## Cu, thin (110)-oriented layer, ~9 Å thick, outermost Cu replaced by Ni
r2SCAN results
magnetic moment: 0.17 μB/atom

## CoNi$_3$Si$_8$ in #123, neutral missing Co atom ($\mathrm{v_{Co}}$), 48-atom supercell, elemental reference states
r2SCAN results
formation enthalpy: 3.48 eV

## ordered ZnS$_{0.4}$Se$_{0.4}$Te$_{0.2}$(100) in #119, 6.1 Å thick film
AM05 results
electron affinity (EA): 3.37 eV

## B27 TiSi
PET-OMat-S (machine-learned potential) results
atomic volume: 14.9 Å^3/atom

## TaSiC2 in R3m, (11-20) surface, 8.0 Å film
PBEsol results
surface energy per unit area: 2.09 J m-2

## Na$_2$Ga$_3$ in #139
r2SCAN results
highest phonon frequency at q = 0 for the cell used in the calculation: 319.8 cm⁻¹

## 1T-HfS$_2$
optB86b-vdW results
atomic volume: 22.0 Å^3/atom

## PtPd$_2$Bi$_3$ in #167
PET-OMAD-S (machine-learned potential) results
remark: without LO-TO splitting
ω$_{max}$(Γ): 179 cm⁻¹